First-principles data

## (0 1 0)-oriented orthorhombic GeSc₂SeTe₃ surface (space group Imm2), 8.8 Å film
revPBE results
remark: doubtful: it includes the strain energy of another functional's geometry
specific surface energy: 0.21 J/m²

## (0001)-oriented hexagonal PtMn₃ surface (space group P6₃/mmc), 4.0 Å film
r2SCAN results
remark: doubtful
specific surface energy: 2.71 J/m²

## (112̄0)-oriented rhombohedral ordered Mg₀.₅Zn₀.₅S₀.₅Se₀.₅ surface (space group R3m), 8.1 Å film
WC results
remark: doubtful: it includes the strain energy of another functional's geometry
specific surface energy: 0.47 J/m²

## Sn2Ge3S2Te3 (space group Cm), (010) surface, 4.1 Å film
PBEsol results
specific surface energy: 0.25 J/m²